Calculated properties

PtSiY2, (001)-oriented film, ~7 Å thick, indexed on the ordered crystal's axes
functional: DFT (PBEsol)
remark: doubtful
density of states within about 0.2 eV of the Fermi level: 0.441 states/eV per atom

LiNb2O12Sr4Ta (space group I4/mmm, no. 139)
functional: SCAN
remark: doubtful: it includes the strain energy of another functional's geometry
energy of mixing from LiSr4Ta3O12 and LiSr4Nb3O12 in the Im-3m structure: -0.473 meV/atom

FePd3Cu (space group Cmcm), (100) surface, 5.8 Å film
functional: DFT (LDA)
density of states within about 0.2 eV of the Fermi level: 0.841 states/eV per atom
spin polarisation near the Fermi level: -69.52 %
largest spin moment on one atom: 3.409 μB

NiTi2Zn5 (space group I4/mmm, no. 139), neutral Ti-on-Zn antisite defect (Ti(Zn)) (next to 4 Ni and 8 Zn), 32-atom supercell
functional: optB86b-vdW
density of states within about 0.4 eV of the Fermi level: 0.673 states/eV per atom

La2O6PtZn (space group P2_1/c, no. 14), (010) surface plane, 8.6 Å thick
functional: r²SCAN+D3(BJ)
surface energy: 1.74 J/m2

Ga2N4ScY (space group P2/m, no. 10), neutral N vacancy (V(N)) (next to 3 Ga, 1 Sc and 2 Y), 32-atom simulation cell, with respect to the elemental phases
functional: r²SCAN+D3(BJ)
formation energy: 3.20 eV

MgCd3S4 (space group P3m1), Cu substituting for Mg, 1 in 4
functional: DFT (r2SCAN)
net spin moment of the cell: 1.001 μB
largest spin moment on one atom: 0.440 μB

Pd2Ti (space group I4/mmm, no. 139), substitutional In on the Ti site (In(Ti)), substituted fraction x = 1/9
functional: PET-MAD-S 1.6 (machine-learned potential)
substitution energy: 0.53 eV

Ba4Ge2O (space group P2_1/m, no. 11), substitutional Sn on the Ge site (Sn(Ge)) (site 1 of 2), substituted fraction x = 1/8
functional: WC
density of states within about 0.4 eV of the Fermi level: 0.341 states/eV per atom

Ti2GeO6 (space group P42/mnm), (001) surface, 17.6 Å film
functional: SevenNet-0+D3(BJ) (machine-learned potential)
surface energy: 1.89 J/m2

CaGaIn6 (space group P4/mmm, no. 123), neutral Ga vacancy (V(Ga)), 32-atom supercell
functional: DFT (PBEsol)
density of states within about 0.4 eV of the Fermi level: 0.469 states/eV per atom

CoHf6Pd2 (space group Amm2, no. 38), (010) surface plane, 13.7 Å thick
functional: PET-OMat-S (machine-learned potential)
surface energy: 1.39 J/m2